HSE06 predicts that rhombohedral V2ZnN (11-20) in #166 (thickness t = 4.3 Å) (remark: doubtful: it includes the strain energy of another functional's geometry) has a surface energy γ of 2.24 J m-2.
PBEsol+DMFT gives cubic HfVF6 in #225 a largest long-lived d-shell local moment in the paramagnetic state of 2.955 μ_B and a largest unscreened (instantaneous) d-shell local moment of 2.983 μ_B.
SevenNet-0 (machine-learned potential) gives a neutral palladium vacancy (V(Pd)) in tetragonal PdAl5 in #140 (supercell of 48 atoms, under aluminum-rich conditions) an energy of formation of 0.84 eV.
PBEsol predicts that a neutral silver vacancy (V(Ag)) (site 1 of 2) in tetragonal Ag2CuAlSe4 in #82 (supercell of 32 atoms) has a density of states within about 0.4 eV of the Fermi energy of 0.665 states/eV per atom.
TM gives neutral indium on the lanthanum site (In(La)) in tetragonal CaLa2InO in #123 (relative to the pure elements, supercell of 30 atoms) (remark: doubtful: it includes the strain energy of another functional's geometry) an energy of formation of 1.64 eV.
r2SCAN gives orthorhombic Pt3Sb2 in #72 a heat of formation of -0.38 eV atom⁻¹.
r²SCAN+D3(BJ) gives a sheet of ZrTaSn2Se8 in P2/m (2 layers) an average nearest-neighbor distance ⟨d_NN⟩ of 2.638 Å, a thickness between the outermost atoms of 9.658 Å and a mean interlayer d-spacing of 6.200 Å.
HISS predicts that neutral tellurium on the titanium site (Te(Ti)) in trigonal ZrTiSe3Te in #156 (supercell of 54 atoms) has a density of states within about 0.4 eV of the Fermi energy of 0.092 states/eV per atom.
HSE06 predicts that neutral titanium on the tantalum site (Ti(Ta)) (site 1 of 2) in tetragonal Ti3Ta2Ru4Co in #99 (supercell of 40 atoms) has a density of states within about 0.4 eV of the Fermi energy of 0.594 states/eV per atom.
PBEsol gives trigonal CuRhF6 in #163 a calculated largest spacing between adjacent energy levels near the Fermi level of 1.366 eV and a calculated highest occupied to lowest unoccupied eigenvalue gap of 0.000 eV.
r2SCAN predicts that orthorhombic HfB (001) in #63 (thickness t = 9.6 Å) has a density of states within about 0.2 eV of the Fermi energy of 0.634 states/eV per atom.
HISS gives tetragonal Co2PtAl3 (101) in #123 (thickness t = 10.7 Å) a calculated E_gap of 0.00 eV.